First-principles data

According to derived from DFT (r2SCAN), BaV2O2F8 (No. 2) has a band gap of the r2SCAN run from which G0W0 starts of 3.92 eV.

According to derived from DFT (r2SCAN), Li7Zr2O9 (Cm) has a band gap of the r2SCAN run from which G0W0 starts of 2.91 eV.